First-principles data

Compound; Symmetry; System; Method; Remark; Result
InGaZnO₄ in the amorphous state; -; "O atom (bonded to 2 In, 1 Ga and 1 Zn; 3.44 Å from the defect) at an O vacancy with one H 3.4 Å away (charge -1; as H on metal; the missing O was bonded to 3 In and 1 Ga; the metals nearest to the vacant site are Ga at 1.5 Å, Zn at 1.9 Å, Ga at 2.2 Å, Zn at 3.2 Å and Ga at 3.3 Å)"; r2SCAN; "such values missed their lab check; a learned potential made the glass; metals trap two of the electrons, and in HSE06 such forms are almost never as stable as charge +1"; "quadrupole coupling C_Q of ¹⁷O 2.02 MHz; field-gradient asymmetry η 0.62"
Ga₂O₃ in the amorphous state; -; one Kr atom; r2SCAN on r2SCAN+rVV10 geometries; "not checked against measurements; a learned potential made the glass; in some cells a lower path may be missing, or the barrier is only a lower bound for its path"; "barrier to permeation (highest point of the easiest path through the glass, relative to the free gas, median over 5 cells) 5.10 eV; barrier to diffusion (highest point of the easiest path through the glass, relative to the lowest site, median over 5 cells) 3.50 eV"
the first transition state in the aqueous cleavage of the Si-O bond of Si(CH3)2-O in the ring Si(CH3)2O(SiH2O)3 (a cluster model of a low-k organosilicate) by HF2⁻; -; "3 further explicit waters, etchant at 1 mol/L, associative path; at this point: Si-F forms"; B3LYP-D4/C-PCM; -; "Si-O distance (bond to the leaving group) 1.742 Å; magnitude of the imaginary frequency 102 cm-1; Si-F distance (forming bond) 2.158 Å; angle between the forming bond and the bond to the leaving group 176 degrees"
bare MgO(100) surface; -; "band of the rock of CH3 bonded to Si (mixed with the antisymmetric Si-C stretch of CH3 bonded to Si; the 2nd highest in wavenumber of 3 such; one mode per cell) at the reacting site after the step SiMe3(NMe2) → SiMe3* + NMe2*, 1.4 nm² cell"; r2SCAN+rVV10; "not checked against measurements; the product may have lower forms"; infrared intensity (per cell, field normal to the surface) 0.0 km/mol
GaP (gallium phosphide); -; Mg_Ga–N_P, charge -1, atom: Ga with 1 N at 2.00 Å and 3 P at 2.38 to 2.42 Å, 2.0 Å from the defect; PBEsol ΔSCF on r2SCAN geometries; "such values missed their lab check, which had only other elements; one k-point can split like atoms by about 0.3 eV"; core-level Ga 2p binding-energy shift (relative to the perfect crystal) -0.11 eV
amorphous oxide of In and Ga in the atomic ratio 1:1; -; O atom (bonded to 3 In at 2.02 to 2.09 Å), defect-free, quenched sample 6; r2SCAN; "such values missed their lab check; a learned potential made the glass"; "quadrupole coupling C_Q of ¹⁷O 4.47 MHz; field-gradient asymmetry η 0.58"
the reaction Hf(NH2)Cp2* + H* → Hf(NH2)(Cp)* + CpH* on Hf/N-terminated HfN(100); -; -; RPBE//rev-vdW-DF2; this method puts whole depositions too far uphill; reaction energy (each species adsorbed separately) -0.09 eV
the reaction CH3CH2I* → CH2CH2I* + H* on Ru(0001) precovered with 1.3 PhEt per nm²; -; 1.59 nm² cell, PhEt: ethylbenzene; harmonic transition-state theory on RPBE//rev-vdW-DF2; "any barrier to entering the layer is left out; may be too fast, as any rise to the separated fragments isn't counted; a reactant or product has no intact minimum; further bonds break past the saddle"; log10 of the reaction probability per collision from the gas (300 °C, if the layer doesn't block it) -3.6
reaction 5 Ti(N(CH3)2)2Cl2(g) + 11 Si2Cl6(g) → Ti5Si3(s) + 19 SiCl4(g) + 10 CH3NCH2(g) + 5 H2(g); -; -; optB88-vdW//rev-vdW-DF2; this method missed its lab check, putting depositions too far uphill; "electronic reaction energy 17.65 eV; reaction free energy with each gas at 1 bar (200 °C) 5.06 eV; reaction free energy with each gas at 1 bar (300 °C) 2.90 eV; reaction free energy with each gas at 1 bar (400 °C) 0.75 eV"
β-Si₃N₄(0001) with OH and NH coverages of 6.0 and 6.0 nm⁻²; -; "band of the antisymmetric C-H stretch of CH3 bonded to N (the higher in wavenumber of 2 such; 3 modes per cell) at the reacting site after the step O-H* + Hf(NMe2)4 → O-Hf(NMe2)3* + HNMe2, 1.5 nm² cell"; rev-vdW-DF2; "not checked against measurements; the product may have lower forms"; infrared intensity (per cell, field normal to the surface) 1.4 km/mol
hydroxylated α-Al₂O₃(0001) (5.1 terminal OH nm⁻², 5.1 bridging OH nm⁻²); -; reaction O-H* + WF6 → O-WF5* + HF (first ligand exchange), 1.37 nm² cell; RPBE//r2SCAN+rVV10; "r2SCAN+rVV10 missed its lab check on barriers; a lower path may exist"; "activation barrier (from the adsorbed state) 0.73 eV; transition-state energy (relative to the separated reactants) 0.96 eV; reverse barrier (from the adsorbed products) 1.29 eV; overall barrier (largest rise from any state to a later one, desorption included) 0.96 eV"
Cl-modified GaAs(110) (1.5 Cl nm⁻² added to the bare surface); -; recoil ejection of AsCl from the surface, kick along the outward normal to the group AsCl as a whole, which has 3 As-Ga bonds to the surface and whose As lies 1.99 Å below the highest atom, 1.35 nm² cell at 0 K, one trajectory after a recoil of 6.19 eV; r2SCAN molecular dynamics; -; "rise of the AsCl (at 16.25 fs) 0.520 Å; rise of the AsCl (at 33.61 fs) 1.03 Å; rise of the AsCl (at 52.86 fs) 1.52 Å; rise of the AsCl (at 76.21 fs) 2.01 Å; rise of the AsCl (at 107.47 fs) 2.53 Å; rise of the AsCl (at 147.66 fs) 3.02 Å"
ZrC; Fm-3m; W migration by the interstitial mechanism; r2SCAN; not checked against measurements; "migration barrier (in all three dimensions) 1.35 eV; solution energy at the highest saddle (against bulk W) 9.87 eV"
amorphous indium gallium zinc oxide with an atomic ratio of In:Ga:Zn = 3:1:1; -; "O atom (bonded to 3 In and 1 Zn; 3.40 Å from the defect) at an O vacancy holding one H (charge -1; as H on metal; the missing O was bonded to 3 In and 1 Ga; nearest metals Ga at 1.6 Å, In at 1.8 Å, In at 2.3 Å, In at 2.7 Å and In at 3.4 Å)"; HSE06 on r2SCAN geometries; "such values missed their lab check; a learned potential made the glass; metals trap two of the electrons, and in HSE06 such forms are almost never as stable as charge +1"; quadrupole coupling C_Q of ¹⁷O -3.46 MHz
interstitial H at the (-111) twin boundary in monoclinic HfO2; -; charge +1, one solute atom per 1.32 nm²; DD-PBE0; "not checked against measurements; no finite-size charge correction; the two grains differ in potential"; segregation energy from an interstitial site in bulk HfO2 (negative if bound) (most stable site) -0.87 eV
4H-silicon carbide; -; C_Si–Cᵢ, 4H polytype, charge -1, spin 1/2, on the quasi-cubic site of Si, about Cs symmetry, nucleus: C with 3 C at 1.43 to 1.54 Å, part of the defect and with the most spin; DD-PBE0 on HSE06 geometries; -; "isotropic ¹³C hyperfine coupling a 76.3 MHz; axial ¹³C hyperfine coupling b (A∥ = a + 2b) 58.0 MHz; net spin on the atom (in its Voronoi cell) 0.545 electrons"
Al₃Sc (scandium trialuminide); Pm3̄m; self-supporting film (orientation (110), thickness 1.3 nm), 9 atomic layers, both faces Al-terminated, with 4.2 Cl atoms/nm² adsorbed in an ordered layer on the top face, 300 K, current along [001]; PBEsol on rescaled r2SCAN geometries; not checked against measurements; "ballistic conductance per width 9.51 G₀/nm; ballistic conductance per cross-sectional area 0.569 ×10¹⁵ S/m²; ratio to the bulk's ballistic conductance per area 0.973; ratio to the bulk's conductivity (at the same constant relaxation time) 0.668; ratio to the clean film's ballistic conductance (along the same crystal direction) 0.910"
Co/Pd(111) (single adatom, B step, triangular microfacet); -; -; transition-state theory on r2SCAN+rVV10 with PBEsol's prefactor; "this method missed its lab check on barriers; the adatom is metastable, as it's lower once it enters or rearranges the surface; the slab's magnetism may be an artefact; only a scale, as the barrier is under 3 kT"; rate per path of hopping on the terrace (400 °C) 2.9e+11 s⁻¹
MgAl₂O₄ in the amorphous state; -; reaction Al-O + HF → Al-F + H-O of one molecule with one Al-O bond, at the bond with the lowest transition state found; PBE0-D3(BJ) on r2SCAN+rVV10 geometries; "barely checked against measurements; a learned potential made the glass; probably about 0.2 eV too low, to judge by coupled cluster on molecules; the search is unsure in glasses with a metal; the molecule may have easier ways to react; the attacked bond doesn't fully break; a higher saddle may lie on the way; includes the molecule's move from another atom, where it may react more easily"; activation barrier (from the molecule's lowest state beside the bond) 0.11 eV
α-quartz SiO2; P3221; Sn on Si's site next to Zr on Si's site, charge +1, spin 1/2, about C1 symmetry, nucleus: Zr with 6 O at 1.89 to 2.74 Å, part of the defect, 2.33 Å from the atom with the most spin; DD-PBE0 on HSE06 geometries; the isotropic part lacks core polarization; axial ⁹¹Zr hyperfine coupling b (A∥ = a + 2b) 0.23 MHz
amorphous oxide of In and Zn in the atomic ratio 2:1; -; In atom (bonded to 5 O at 2.07 to 2.34 Å), defect-free, quenched sample 8; HSE06 on r2SCAN geometries; "such values missed their lab check, which had only other elements; a learned potential made the glass"; quadrupole coupling C_Q of ¹¹⁵In -255 MHz
GaN (gallium nitride); -; Rhᵢ defect, charge +1, spin 1, about C3v symmetry, nucleus: Ga with 4 N at 1.92 to 2.02 Å and 1 Rh at 2.60 Å, 2.6 Å from the atom with the most spin, mean of 3 alike; DD-PBE0 on HSE06 geometries; the isotropic part lacks core polarization; "isotropic ⁶⁹Ga hyperfine coupling a -6.31 MHz; axial ⁶⁹Ga hyperfine coupling b (A∥ = a + 2b) -0.49 MHz"
In-substituted α-Ga₂O₃ (R-3c) ([In] = 2.6×10²¹ cm⁻³, 6.25% of Ga sites); -; periodic array of neutral dopants, at the undoped r2SCAN lattice, no spin-orbit coupling; r2SCAN; the same calculation in HSE06 missed its lab check; calculated change in the band gap on doping (between the host-like band edges) 0.022 eV
zinc-blende Si₀.₅Ge₀.₅; F4̄3m; Ta_Si defect, an ordered alloy, charge -1, spin 1, about Td symmetry, nucleus: Si with 4 Ge at 2.40 Å, 6.8 Å from the atom with the most spin, mean of 12 alike; PBEsol on HSE06 geometries; -; net spin on the atom (in its Voronoi cell) 0.001 electrons